Calculated properties

When gaseous Hf(NiPr2)(OMe)3 (name: (diisopropylamido)trimethoxohafnium) is calculated with ωB97X-D3(BJ), the Hirshfeld charge on the Hf atom is 0.79 e, the Hirshfeld charge on the diisopropylamido ligand is -0.13 e, the least positive Hirshfeld charge on one methoxo ligand is -0.23 e and the most positive Hirshfeld charge on one methoxo ligand is -0.20 e.